| Formula | Symmetry | System | Method | Result |
|---|---|---|---|---|
| chalcopyrite MgSiN2 | - | [001] axis strained uniaxially by +0.8% | DFT (PBE) | E_strained − E_unstrained 0.178 meV/atom; uniaxial tensile stress (negative in compression) 0.708 GPa |
| orthorhombic BaCuF4 | Cmc2_1 | [001] axis strained uniaxially by -1% | PET-OMAD-S (machine-learned potential) | E_strained − E_unstrained 0.257 meV/atom; uniaxial tensile stress (negative in compression) -0.600 GPa |
| cubic perovskite SrTiO3 | - | [111] axis strained uniaxially by +1% | DFT-LDA | E_strained − E_unstrained 1.056 meV/atom; uniaxial tensile stress (negative in compression) 2.936 GPa |
| Mg2SnSiAs4 | I-4 | -1% biaxial strain in the (110) plane | DFT (PBEsol) | E_strained − E_unstrained 1.541 meV/atom; average in-plane stress (σxx + σyy)/2 (tensile > 0) -0.908 GPa |
| SnO | - | sheet, +0.75% uniaxial strain in its plane, at right angles to a shortest lattice vector | DFT (PBE) | E_strained − E_unstrained -0.005 meV/atom; uniaxial stress (tension positive) -0.015 N/m |
| orthorhombic InGa2As3 | Imm2 | [001] axis strained uniaxially by +1.5% | GFN1-xTB (tight binding) | E_strained − E_unstrained 0.899 meV/atom; uniaxial tensile stress (negative in compression) 0.765 GPa |
| beta-quartz SiO2 | - | (11-20)-plane biaxial strain: +3%, cell clamped out of plane | PBE+D3(BJ) | E_strained − E_unstrained 21.54 meV/atom; average in-plane stress (σxx + σyy)/2 (tensile > 0) 7.980 GPa |
| La2YLuO6 | P3m1 | +1.5% uniaxial strain along [11-20], other dimensions held | CHGNet 0.3.0 (machine-learned potential) | E_strained − E_unstrained 1.882 meV/atom; uniaxial tensile stress (negative in compression) 2.571 GPa |
| hexagonal CsTaS3 | P6_3mc | biaxially strained by +1% in the (0001) plane | PET-OMat-S (machine-learned potential) | E_strained − E_unstrained 0.519 meV/atom; average in-plane stress (σxx + σyy)/2 (tensile > 0) 0.263 GPa |
| TiSn2S2Se4 | P3m1 | +2% uniaxial strain along [11-20] | DFT-LDA | E_strained − E_unstrained 2.841 meV/atom; uniaxial tensile stress (negative in compression) 1.955 GPa |
| orthorhombic LiGaAsCl | I2_12_12_1 | biaxially strained by -1% in the (010) plane | RPBE | E_strained − E_unstrained 0.532 meV/atom; average in-plane stress (σxx + σyy)/2 (tensile > 0) -0.338 GPa |
| monoclinic InAlO3 | Cc | [010] axis strained uniaxially by +3% | DFT (PBE) | E_strained − E_unstrained 3.566 meV/atom; uniaxial tensile stress (negative in compression) 2.590 GPa |
| X1-Lu2SiO5 | - | biaxially strained by -2.25% in the (001) plane | PET-OMat-S (machine-learned potential) | E_strained − E_unstrained 12.71 meV/atom; average in-plane stress (σxx + σyy)/2 (tensile > 0) -6.356 GPa |
| tetragonal ordered Ge0.9Si0.1 | I-4m2 | biaxially strained by -1.2% in the (001) plane | GFN1-xTB (tight binding) | E_strained − E_unstrained 2.382 meV/atom; average in-plane stress (σxx + σyy)/2 (tensile > 0) -1.337 GPa |
| orthorhombic Ba2SrTi3O9 | Cmmm | biaxially strained by -1% in the (001) plane | r2SCAN meta-GGA | E_strained − E_unstrained 3.140 meV/atom; average in-plane stress (σxx + σyy)/2 (tensile > 0) -3.783 GPa |
| α-CsSnI3 | Pm-3m | [001] axis strained uniaxially by +1.6% | PET-OMAD-S (machine-learned potential) | E_strained − E_unstrained 1.369 meV/atom; uniaxial tensile stress (negative in compression) 0.566 GPa |
| CaAgAs | P-62m | +1.6% biaxial strain in the (0001) plane, other dimensions held | PBE+D3(BJ) | E_strained − E_unstrained 5.161 meV/atom; average in-plane stress (σxx + σyy)/2 (tensile > 0) 2.381 GPa |
| Ba3ZrTi2O9 | P-3m1 | +4.5% shear strain between [0001] and [1-100] | PET-MAD-S 1.6+D3(BJ) (machine-learned potential) | E_strained − E_unstrained 9.275 meV/atom; shearing stress 5.034 GPa |
| MgZnSe2 | P3m1 | +1.5% uniaxial strain along [0001] | DFT (PBEsol) | E_strained − E_unstrained 1.215 meV/atom; uniaxial tensile stress (negative in compression) 1.130 GPa |
| InGaSb2 | P3m1 | +2% biaxial strain in the (0001) plane, other dimensions held | DFT (PBEsol) | E_strained − E_unstrained 8.130 meV/atom; average in-plane stress (σxx + σyy)/2 (tensile > 0) 2.023 GPa |
| monoclinic ordered CuAlSe1.5Te0.5 | C2 | [100] axis strained uniaxially by -0.8% | PET-OMAD-S (machine-learned potential) | E_strained − E_unstrained 0.257 meV/atom; uniaxial tensile stress (negative in compression) -0.452 GPa |
| orthorhombic ordered Mg0.5Zn0.5O | Cmmm | (001)-plane biaxial strain: +1.6%, cell clamped out of plane | PET-OMAD-S (machine-learned potential) | E_strained − E_unstrained 4.420 meV/atom; average in-plane stress (σxx + σyy)/2 (tensile > 0) 3.490 GPa |
| monoclinic In2GaN3 | Cm | [001] axis strained uniaxially by +1.2% | PET-MAD-S 1.6+D3(BJ) (machine-learned potential) | E_strained − E_unstrained 1.068 meV/atom; uniaxial tensile stress (negative in compression) 2.062 GPa |
| trigonal PtS2 | P-3m1 | +1.6% strain along [1-100], no Poisson relaxation | GFN1-xTB (tight binding) | E_strained − E_unstrained -54.69 meV/atom; uniaxial tensile stress (negative in compression) -0.787 GPa |
| orthorhombic ordered Ge0.5Si2.5C | Pmm2 | (001)-plane biaxial strain: +1%, cell clamped out of plane | GFN1-xTB (tight binding) | E_strained − E_unstrained 2.976 meV/atom; average in-plane stress (σxx + σyy)/2 (tensile > 0) 2.904 GPa |
| monoclinic ordered Sn0.5Si1.5GeC | Pm | shear strain of +3.6% between the [001] and [010] directions | DFT (PBEsol) | E_strained − E_unstrained 3.341 meV/atom; shearing stress 1.894 GPa |
| In4Se3S | P3m1 | +2% biaxial strain in the (0001) plane, other dimensions held | SevenNet-0+D3(BJ) (machine-learned potential) | E_strained − E_unstrained 6.477 meV/atom; average in-plane stress (σxx + σyy)/2 (tensile > 0) 1.667 GPa |
| SnSi4 | R-3m | +1.2% biaxial strain in the (10-10) plane | PET-OMat-S (machine-learned potential) | E_strained − E_unstrained 3.153 meV/atom; average in-plane stress (σxx + σyy)/2 (tensile > 0) 1.784 GPa |
| tetragonal TaAs | I4_1md | (001)-plane biaxial strain: +1%, cell clamped out of plane | MACE-MPA-0 (machine-learned potential) | E_strained − E_unstrained 5.561 meV/atom; average in-plane stress (σxx + σyy)/2 (tensile > 0) 4.991 GPa |
| ScIn3O6 | R3 | +3% biaxial strain in the (0001) plane | PET-OMat-S (machine-learned potential) | E_strained − E_unstrained 20.75 meV/atom; average in-plane stress (σxx + σyy)/2 (tensile > 0) 8.425 GPa |
| monoclinic ordered Ba0.5Ca0.5Sb2 | Pm | biaxially strained by +0.8% in the (001) plane | DFT (PBEsol) | E_strained − E_unstrained 0.746 meV/atom; average in-plane stress (σxx + σyy)/2 (tensile > 0) 0.469 GPa |
| rhombohedral NaOH | R3m | shear strain of +1.5% between the [0001] and [11-20] directions | PET-OMat-S (machine-learned potential) | E_strained − E_unstrained 0.166 meV/atom; shearing stress 0.338 GPa |